First-principles data

crystal	space group	functional	zz component of the Fe electric-field-gradient tensor in its principal axis system [×10²¹ V/m²]	Fe-site field-gradient asymmetry parameter
AmFe₂Ra₃O₉	P3̄m1	r2SCAN+U	1.69	0.00